DFT results

DFT (r2SCAN) run on MnFe2Ge3 in Cmmm finished: lowest zone-center optical phonon frequency (negative if imaginary) = 126.0 cm^-1
DFT (r2SCAN) run on Nb2CoIr3 in R-3m (remark: doubtful) finished: lowest zone-center optical phonon frequency (negative if imaginary) = -204.4 cm^-1
DFT (PBEsol) run on CaCoS2O8 in C2/m finished: lowest zone-center optical phonon frequency (negative if imaginary) = -31.52 cm^-1
DFT (PBEsol) run on MgPd2Ga in P4/mmm finished: lowest zone-center optical phonon frequency (negative if imaginary) = 117.4 cm^-1
DFT (PBEsol) run on Cd2AsI in I-42d finished: lowest zone-center optical phonon frequency (negative if imaginary) = 27.88 cm^-1
PET-MAD-S 1.6+D3(BJ) (machine-learned potential) run on AgNCO in P21/m finished: lowest zone-center optical phonon frequency (negative if imaginary) = 37.87 cm^-1
DFT-LDA run on SnGeO2 in P4mm, -3% biaxial strain in the (001) plane finished: lowest zone-center optical phonon frequency (negative if imaginary) = 126.1 cm^-1
SevenNet-l3i5 (machine-learned potential) run on Ba2Ga2O5 in C2/m finished: lowest zone-center optical phonon frequency (negative if imaginary) = 68.75 cm^-1